Computed values

We ran r²SCAN on the Si(Ga)-V(Ga) complex in gallium monoarsenide (charge -2, Cs symmetry, local vibrational mode: the 2nd highest of 3) and found that its harmonic frequency ω is 355 1/cm, its harmonic vibrational frequency (64-site supercell, single k-point) is 357 1/cm and its harmonic frequency with the defect's ²⁸Si replaced by ³⁰Si is 345 1/cm.
When the aqueous cleavage of the Ga-O bond of [Ga(OH)3-OSi(OH)3]⁻ (a cluster model of a silicate of Ga) by H2O2 (keeping its O-O bond) (explicit solvation by 3 extra H2O, etchant conc. 1 M, alternate mechanism to the lowest found, via initial addition of the new ligand to the metal) is calculated with r2SCAN-D4/SMD//B3LYP-D4 (remark: this method missed its lab check; the metal has fewer neighbors than in many solids, so may react far more easily than its film; the metal may hold too few waters; ωB97M-V's barriers on metals are below measured ones; forms with a further bridge, which can be much lower, were left out), the ΔG‡ at 25 °C (maximum rise in G from the reactants or any prior minimum) is 58.7 kJ mol⁻¹.
We ran rev-vdW-DF2 on the band of the bend of OH bonded to Al and In (the higher in wavenumber of 2 such; one mode per cell) at the reacting site before the step O-H* + O-AlCl2* → (O)2AlCl* + HCl (earlier: AlCl3 monomer binds at O-H and loses Cl as HCl) on amorphous InGaZnO4 with 6.9 OH/nm² (computational cell 1.2 nm² in area) (remark: such values missed their lab check in r2SCAN+rVV10; one small patch, and a learned potential made the glass; other bonds also changed, which the equation doesn't show) and found that its harmonic frequency ω is 1169 1/cm.
We ran PBE0-D3(BJ)//ωB97X-D3(BJ) on the gas-phase abstraction pathway from SiCl(CH3)3 + GeH3 to Si(CH3)3 + GeH3Cl and found that its ΔH_r(T = 298 K) is 79.0 kJ mol⁻¹.
When the Mg(C)-Si(C) complex in carbon (#227) (charge -1, spin 1/2, about Cs symmetry, nucleus: Mg with 9 C at 1.80 to 2.22 Å and 1 Si at 2.22 Å, part of the defect, 1.8 Å from the atom with the most spin) is calculated with r2SCAN on HSE06 geometries, the ²⁵Mg quadrupolar coupling constant C_Q is -16.9 MHz and the ∫(ρ↑ − ρ↓) dV over the atom's Voronoi cell is 0.022 electrons.
We ran RPBE ΔSCF on r2SCAN+rVV10 geometries on an F atom (bonded to 2 Ta of the surface) of reacted NF3 (split into N (on Ta) and 3 × F (on Ta)) on bare Ta(110) (coverage 0.81 per nm²) (remark: its lab check passed, but had no case like this; other products may be lower) and found that its BE(F 1s) relative to the Fermi edge with single-line experimental calibration is 684.73 eV.
We ran r²SCAN on an O atom (bonded to 3 Ga and 1 Zn; 2.86 Å from the defect) at interstitial H (charge +1; as a hydroxyl; nearest metals Ga at 2.5 Å, Ga at 2.5 Å, Ga at 2.8 Å, Ga at 2.8 Å and In at 3.0 Å) in a-In–Ga–Zn–O with cation ratio In:Ga:Zn = 1:4:1 (remark: not checked against measurements; a learned potential made the glass; without the cell's charged background, about 0.2 eV higher per unit of positive charge; with the core hole its sign may differ) and found that its initial-state O 1s core-level binding energy shift relative to the O average in the defect-free film is 0.38 eV and its initial-state chemical shift of the O 1s XPS binding energy from the same atom's defect-free value is 0.06 eV.
We ran HSE06 on an N atom (bonded to 3 Si at 1.75 to 1.77 Å; 5.9 Å from the defect's centre; 0.9 Å into the 4H-SiC from the interface) at interstitial H (charge -1; 3.5 Å into the amorphous SiO2 from the interface) in a stack of (11-20) 4H-SiC with a nitrided SiO2 dielectric (remark: one small model of the interface) and found that its ground-state intrinsic atomic orbital (IAO) charge on the nitrogen atom is -1.08 e.
When a Zn atom (bonded to 4 O; 3.51 Å from the defect) at interstitial H (charge -1; as a hydroxyl; nearest metals Zn at 2.4 Å, Zn at 2.5 Å, Zn at 2.8 Å, Zn at 2.8 Å and Zn at 2.8 Å) in amorphous In-Zn oxide (In:Zn = 1:1) is calculated with LAK on r2SCAN geometries (remark: such values missed their lab check; a learned potential made the glass; it may ionize in a larger cell; metals trap two of the electrons, and in HSE06 such forms are almost never as stable as charge +1), the nuclear quadrupole coupling constant C_Q of ⁶⁷Zn is 26.5 MHz.
We ran RPBE//rev-vdW-DF2 on Cl loss from adsorbed SiHCl3 to give SiHCl2* and Cl* on the Ni/Si termination of NiSi(111) after preadsorption of 1.7 CH2CHCH2/nm² (slab area 1.16 × 10⁻¹⁴ cm² per cell) (remark: any barrier to entering the layer is left out; the saddle is mainly another motion than the bond's breaking) and found that its apparent activation energy relative to the gas-phase reactant is 0.89 eV.
When an O atom (bonded to 1 Ga and 3 Zn at 1.82 to 2.40 Å) in amorphous Ga-Zn oxide (Ga:Zn = 1:2) (defect-free, quenched sample 4) is calculated with HSE06 on r2SCAN geometries (remark: such values missed their lab check; a learned potential made the glass), the NQCC C_Q for ¹⁷O is 4.56 MHz.
We ran r2SCAN+rVV10 on the reaction Si-O + HBr → Si-Br + H-O of one molecule with one Si-O bond in amorphous Si4O5N2 network (one bond selected for low E_TS, r = 1.62 Å, θ(Si–O–Si) = 132°, nearest neighbors of attacked Si: 2 O and 2 N, of leaving O: 2 Si) (remark: this method missed its lab check on reaction energies; a learned potential made the glass; the attacked bond doesn't fully break) and found that its E(product) − E(empty glass) − E(free molecule) is 0.16 eV.
We ran PBEsol on the band of the Si-O stretch of O bonded to Hf and Si (mixed with the Hf-O stretch of O bonded to Hf and Si; one mode per cell) at the reacting site before the step O-HfCl3* + glycol → O-HfCl2(OCH2CH2OH)* + HCl (earlier: HfCl4 binds at O-H and loses Cl as HCl) on α-cristobalite SiO2(101) with 4.9 single silanols per nm² (1.6 nm² cell) (remark: not checked against measurements) and found that its IR band intensity per simulation cell (electric field along the surface normal) is 390 km/mol.
We ran rev-vdW-DF2 on the surface step Ru(CO)5* + O* → Ru(CO)4* + CO2* on the (0001) face of ruthenium (remark: this method puts whole depositions too far uphill; a ligand is bound by another atom than usual) and found that its reaction energy at infinite separation of the adsorbed species is 1.17 eV.
When the Si(Hf)-Ti(Hf) complex in o-hafnium(IV) oxide (#29) (charge -3, spin 3/2, about C1 symmetry, nucleus: O with 1 Si at 1.68 Å and 2 Hf at 2.17 to 2.22 Å, 3.65 Å from the atom with the most spin) is calculated with HSE06 (remark: a state with opposed spins is lower; the ground state is unsure; the electron may be partly the host's own), the smallest-magnitude principal value of the ¹⁷O hyperfine tensor is -19.4 MHz, the principal component of A(¹⁷O) with the second-largest magnitude is -20.1 MHz, the largest-magnitude principal value of the ¹⁷O hyperfine tensor is -30.0 MHz and the core spin-polarisation contribution to A_iso(¹⁷O) is 2.41 MHz.
When a surface O atom (bonded to Ti; accepting 2 H bonds from O; 0.2 Å below the adsorbate-free surface's top heavy atom) beside reacted 1,3-dimethylimidazol-2-ylidene (turned into C5H9N2 (with H from the slab, with no bond to the surface)) on hydroxylated anatase TiO2 (001) facet with 4.7 singly coordinated OH groups per nm² (surface concentration Γ = 0.78 nm⁻²) is calculated with PBEsol ΔSCF on r2SCAN+rVV10 geometries (remark: the real surface's full reconstruction is left out; other products may be lower), the BE(O 1s) relative to E_vac of the surface prior to adsorption (single-line experimental calibration) is 535.21 eV and the XPS chemical shift of O 1s from the substrate component is -0.48 eV.